DFT results

At the evGW0@r2SCAN level, NaLiAg2HfS4 (space group P-42m) (+2% biaxial strain in the (001) plane, other dimensions held) shows a calculated minimum direct band gap of 3.962 eV.
According to HISS, SnO (space group Pmn2$_1$) has a calculated minimum direct band gap of 3.098 eV. As measured, SnO (P4/nmm) has a smallest direct gap of 2.5 eV.
At the r2SCAN0 level, cubic antiperovskite Ca$_3$SnO ((110) plane strained biaxially by +2.25%, remaining dimensions unchanged) shows a calculated minimum direct band gap of 1.230 eV, a strain energy of 10.79 meV atom⁻¹ and a direction-averaged in-plane stress σ$_{ip}$ (positive for tension) of 3.279 GPa.
According to hybrid DFT (HSE06), Cd$_3$MgO$_4$ (space group Pmmm) has a calculated minimum direct band gap of 1.389 eV.
According to hybrid DFT (HSE06), KNaF2 (space group R-3m) has a calculated minimum direct band gap of 5.622 eV.
At the hybrid DFT (HSE06) level, GeSi4C5 (space group Imm2) shows a calculated minimum direct band gap of 2.226 eV.
According to hybrid DFT (HSE06), fergusonite LuNbO$_4$ (space group C2/c) (+2.4% [100] uniaxial strain) has a calculated minimum direct band gap of 5.374 eV.
At the DD-PBE0 level, CaNa$_2$SiSTe$_3$ (space group Cm) shows a calculated minimum direct band gap of 2.059 eV.
At the revM06 level, GaAlB$_2$P$_4$ (space group Amm2) shows a calculated minimum direct band gap of 2.712 eV.
According to r2SCAN+D4, Cd$_2$SiS$_4$ (space group I$\bar{4}$2m) (+3% [100] uniaxial strain) has a calculated minimum direct band gap of 2.956 eV.
At the hybrid DFT (HSE06) level, Au2CdSiSe2Te2 (space group C2) shows a calculated minimum direct band gap of 1.374 eV.
According to LAK, Cs$_3$Li$_2$I$_5$ (space group Imm2) has a calculated minimum direct band gap of 4.366 eV.
According to revTPSS, Li$_3$PTe$_4$ (space group P$\bar{4}$3m) has a calculated minimum direct band gap of 1.200 eV.
According to r2SCANh, B$_2$Al$_4$P$_5$As (space group P3m1) (biaxially strained by +1.5% in the (0001) plane) has a calculated minimum direct band gap of 1.462 eV, a strain energy of 4.882 meV atom⁻¹ and a direction-averaged in-plane stress σ$_{ip}$ (positive for tension) of 2.954 GPa.
According to DFT (PBEsol), Ca3SSe2 (space group P-3m1) has a calculated minimum direct band gap of 2.772 eV.
According to hybrid DFT (HSE06), Mg2Si (space group Fm-3m) (+1% uniaxial strain along [111]) has a calculated minimum direct band gap of 2.473 eV, a strain energy of 0.743 meV atom⁻¹ and a σ (uniaxial, tension positive) of 1.123 GPa. Experimentally, unstrained Mg2Si (fluorite, Fm-3m) has a smallest direct gap of 2.1 eV (Γ15 to Γ1 transition, from optical spectra).